Ga at the Σ9 symmetric tilt grain boundary with [1-10] tilt axis and (221) habit plane in fcc Ag, most compressed Ag substitutional site, solute coverage 1/0.76 nm⁻²
functional: r²SCAN
remark: this method missed its lab check
dopant or impurity segregation energy, bulk Ag substitutional site as zero (negative if trapped): 0.04 eV